When Ag₅O₆Pb₂ (P-31m) (-2.4% uniaxial strain along [0001]) is calculated with PET-OMat-S (machine-learned potential), the energy relative to the unstrained structure is 3.262 meV per atom and the uniaxial stress σ (positive in tension) is -2.705 GPa.

When theta-Al₂O₃ (+0.5% uniaxial strain along [010]) is calculated with PBE, the energy relative to the unstrained structure is 0.253 meV per atom and the uniaxial stress σ (positive in tension) is 1.649 GPa.

When a sheet of AsSbSTe2 (-1.5% biaxial strain in its plane) is calculated with PET-MAD-S 1.6 (machine-learned potential), the energy relative to the unstrained structure is 3.157 meV per atom and the mean in-plane 2D stress (positive = tensile) is -1.198 N/m.

We ran PBE on O₄SiTi (Cmmm) (+0.8% biaxial strain in the (001) plane) and found that its energy relative to the unstrained structure is 1.302 meV per atom and its average in-plane stress (σxx + σyy)/2 (tensile > 0) is 3.119 GPa.

When ordered Sn₀.₂₅Si₀.₇₅ (P3m1) (+1.6% biaxial strain in the (0001) plane) is calculated with r²SCAN, the energy relative to the unstrained structure is 6.772 meV per atom and the average in-plane stress (σxx + σyy)/2 (tensile > 0) is 2.791 GPa.

When ilmenite-type MnGeO3 (R-3) (-3.6% uniaxial strain along [0001], other dimensions held) is calculated with SevenNet-l3i5 (machine-learned potential), the energy relative to the unstrained structure is 11.40 meV per atom and the uniaxial stress σ (positive in tension) is -9.454 GPa.

When In₅N₈Y₃ (Cmm2) (-2.4% biaxial strain in the (001) plane) is calculated with PET-OMAD-S (machine-learned potential), the energy relative to the unstrained structure is 16.26 meV per atom and the average in-plane stress (σxx + σyy)/2 (tensile > 0) is -8.427 GPa.

We ran MACE-MPA-0 (machine-learned potential) on ordered PbS₀.₈₇₅Se₀.₁₂₅ (P2/m) (+1.5% biaxial strain in the (001) plane, other dimensions held) and found that its energy relative to the unstrained structure is 4.066 meV per atom and its average in-plane stress (σxx + σyy)/2 (tensile > 0) is 1.522 GPa.

When Sn3Si5 (Cm) (-1.2% uniaxial strain along [100]) is calculated with LDA, the energy relative to the unstrained structure is 1.404 meV per atom and the uniaxial stress σ (positive in tension) is -1.508 GPa.

When HfNbSi₄Ti₂ (Pmmm) (-2.4% biaxial strain in the (001) plane) is calculated with MACE-MPA-0 (machine-learned potential), the energy relative to the unstrained structure is 6.300 meV per atom and the average in-plane stress (σxx + σyy)/2 (tensile > 0) is -2.929 GPa.

When NbCrN (P4/nmm) (+2.4% biaxial strain in the (001) plane) is calculated with PET-OMat-S (machine-learned potential), the energy relative to the unstrained structure is 23.22 meV per atom and the average in-plane stress (σxx + σyy)/2 (tensile > 0) is 12.96 GPa.

When ordered Hg₀.₅Zn₀.₅S₀.₅Se₀.₅ (R3m) (-1.2% uniaxial strain along [0001]) is calculated with Stillinger-Weber (force field), the energy relative to the unstrained structure is 0.909 meV per atom and the uniaxial stress σ (positive in tension) is -1.018 GPa.

When ordered Ge₀.₂₅Si₀.₇₅O₂ (P3) (+2% biaxial strain in the (10-10) plane) is calculated with PBE (remark: doubtful), the energy relative to the unstrained structure is 6.373 meV per atom.

When a sheet of GaSe (+4% biaxial strain in its plane) is calculated with LDA, the energy relative to the unstrained structure is 26.58 meV per atom and the mean in-plane 2D stress (positive = tensile) is 3.266 N/m.

When CdZnS2 (P3m1) (-3.6% uniaxial strain along [0001], other dimensions held) is calculated with LDA, the energy relative to the unstrained structure is 11.56 meV per atom and the uniaxial stress σ (positive in tension) is -4.838 GPa.

We ran MACE-MPA-0 (machine-learned potential) on ordered GaAs₀.₆Sb₀.₄ (Cm) (-3.6% biaxial strain in the (001) plane, other dimensions held) and found that its energy relative to the unstrained structure is 28.41 meV per atom and its average in-plane stress (σxx + σyy)/2 (tensile > 0) is -5.345 GPa.

When ordered Sc₀.₈In₀.₂N (C2/m) (+0.8% biaxial strain in the (001) plane) is calculated with PBE, the energy relative to the unstrained structure is 1.697 meV per atom and the average in-plane stress (σxx + σyy)/2 (tensile > 0) is 3.024 GPa.

We ran PBEsol on ordered Ga₀.₅Al₀.₅N (P3m1) (-1% biaxial strain in the (11-20) plane) and found that its energy relative to the unstrained structure is 2.783 meV per atom and its average in-plane stress (σxx + σyy)/2 (tensile > 0) is -3.976 GPa.

When 4H-CSi (+0.75% biaxial strain in the (0001) plane) is calculated with CHGNet 0.3.0+D3(BJ) (machine-learned potential), the energy relative to the unstrained structure is 1.236 meV per atom and the average in-plane stress (σxx + σyy)/2 (tensile > 0) is 2.553 GPa.

When Fe3RhCo2 (Pmma) (-0.8% uniaxial strain along [001]) is calculated with MACE-MPA-0 (machine-learned potential), the energy relative to the unstrained structure is 0.369 meV per atom and the uniaxial stress σ (positive in tension) is -1.201 GPa.

When antiperovskite Ca₃OSn (Pm-3m) (+1.5% biaxial strain in the (001) plane) is calculated with PBE, the energy relative to the unstrained structure is 3.431 meV per atom and the average in-plane stress (σxx + σyy)/2 (tensile > 0) is 1.606 GPa.

When Ag₃I₂Na₃O₂ (P-4m2) (+2% biaxial strain in the (001) plane) is calculated with PBEsol, the energy relative to the unstrained structure is 2.396 meV per atom and the average in-plane stress (σxx + σyy)/2 (tensile > 0) is 1.061 GPa.

When S₅Se₂Zn₇ (I-4m2) (+3.38% shear strain between [001] and [100]) is calculated with PET-OMAD-S+D3(BJ) (machine-learned potential), the energy relative to the unstrained structure is 3.067 meV per atom and the shear component of the stress tensor is 1.495 GPa.

We ran PBEsol on ordered Zr₀.₅Ti₀.₅O₂ (Cmmm) (-1.5% uniaxial strain along [001]) and found that its energy relative to the unstrained structure is 3.003 meV per atom and its uniaxial stress σ (positive in tension) is -5.445 GPa.